LAK on r²SCAN geometries predicts that MgZnO2:Ce (space group Pmc2₁) with Ce substituting 12.5% of Zn, [Ce_Zn] = 2.6×10²¹ cm⁻³ (ordered alloy, neutral dopants in a periodic supercell, undoped r2SCAN lattice parameters, without SOC) (remark: not checked against measurements) has a mean energy of the second-lowest majority-spin Ce f level in the conduction band (above the valence band edge) of 4.49 eV, a bottom of the second-lowest majority-spin Ce f level in the conduction band (above the valence band edge) of 4.07 eV, a top of the second-lowest majority-spin Ce f level in the conduction band (above the valence band edge) of 4.67 eV, a filling of the second-lowest majority-spin Ce f level in the conduction band of 27 % and a share on Ce of the second-lowest majority-spin Ce f level in the conduction band of 65 %.